IGZO in P2/m, No. 10, cobalt-for-gallium substitution (CoGa), no cation disorder, net spin moment per supercell 4 μB in charge state 0 and 3 μB in charge state -1 by HSE06 + one-dimensional multiphonon theory (remark: other routes probably dominate; such values missed their lab check badly, and real capture can be far faster) → direct multiphonon capture cross-section at 300 K (electron capture at charge 0) 2.5e-18 cm², direct multiphonon capture cross-section at 150 K (electron capture at charge 0) 4.1e-18 cm², direct multiphonon capture cross-section at 450 K (electron capture at charge 0) 1.8e-18 cm², direct multiphonon capture coefficient at 300 K (electron capture at charge 0) 5.9e-11 cm³/s, activation energy of the capture cross-section near 300 K (electron capture at charge 0) -0.02 eV, direct multiphonon capture cross-section at 300 K (hole capture at charge -1) 8.2e-18 cm²
gas-phase dissociative ionization e⁻ + Hf(MeCp)2Me(OMe) → Hf(MeCp)Me(OMe)⁺ + MeCp + 2 e⁻ by B2GP-PLYP-D3(BJ)//ωB97X-D3(BJ) (remark: not checked against measurements) → thermochemical threshold energy at 0 K 9.95 eV
In-Ga-Zn oxide (amorphous, 1:1:2 metal atomic ratio), O atom (neighbours Zn at 1.87 Å (which has 4 O), Zn at 1.92 Å (4 O), In at 2.12 Å (5 O); 3.22 Å from the defect) at an O vacancy (charge +2; the missing O was bonded to 1 In, 1 Ga and 2 Zn; nearest metals Zn at 2.4 Å, Zn at 2.4 Å, Ga at 2.6 Å, Zn at 3.3 Å and Ga at 3.4 Å) by r2SCAN with a full core hole (remark: such values missed their lab check; a learned potential made the glass; includes a lasting rearrangement of the glass) → shift of the onset of the O K-edge absorption (relative to the same atom without the defect) -0.64 eV, shift of the centroid of the O K-edge absorption (relative to the same atom without the defect) -0.18 eV
gaseous MoCl5(PMe3) by ωB97M-V//PBE0-D3(BJ) → ground-state spin multiplicity 2
gas-phase dissociation MoCp(NH2) → Mo(NH2) + Cp by ωB97M-V//ωB97X-D3(BJ) (remark: not checked against measurements; a structure keeps a stray imaginary mode) → bond dissociation energy at 0 K 3.86 eV
transition state 1 in the aqueous-phase Ga–O scission of the Ga2O3 model cluster Ga(OH)F(H2O)-OGa(OH)2(H2O) by HCl, 3 further explicit waters, etchant at 1 mol/L, its parts already together, a path on which the metal first binds the new group; at this point: Ga-Cl forms by B3LYP-D4/C-PCM → Ga-O distance (bond to the leaving group) 1.899 Å, magnitude of the imaginary frequency 42 cm-1, Ga-Cl distance (forming bond) 3.159 Å, angle between the forming bond and the bond to the leaving group 68 degrees
adsorbate-free Cu (111) facet, O atom (bonded to H and C) of intact adsorbed HCOOH, adsorbed at an areal density of 1.14/nm² by r2SCAN ΔSCF on r2SCAN+rVV10 geometries (remark: not checked against measurements) → core-level O 1s binding-energy shift (relative to O bonded to H and C in gaseous HCOOH, after adding the adsorbate-free surface's work function) -2.29 eV, initial-state part of the O 1s shift (relative to O bonded to H and C in gaseous HCOOH, after adding the adsorbate-free surface's work function) 0.97 eV, final-state (screening) part of the O 1s shift (relative to O bonded to H and C in gaseous HCOOH, after adding the adsorbate-free surface's work function) -3.26 eV
gas-phase dissociative electron attachment e⁻ + SiH3(SMe) → SiH2(SMe) + H⁻ by ωB97M-V//ωB97X-D3(BJ) (remark: not checked against measurements) → thermochemical threshold energy at 0 K 3.06 eV